Within GGA-PBE, a (100)-oriented surface of InNi$_{2}$Sb (space group Pmn2$_{1}$) (7.6 Å film) is found to have a WF of 4.4 eV.
Within GGA-PBE, a (010)-oriented surface of MoTaW (space group Fmm2) (6.9 Å film) is found to have an avg. NN distance r$_{NN}$ of 2.735 angstrom, a distance between the top and bottom atomic planes of the slab of 4.684 angstrom and a minimum interatomic distance of 2.703 angstrom.